First-principles data

According to rVV10, SiSb (R3m) has a bulk modulus B of 31 GPa.
According to r2SCAN meta-GGA, HfZr5S6 (No. 189) has a bulk modulus B of 124 GPa.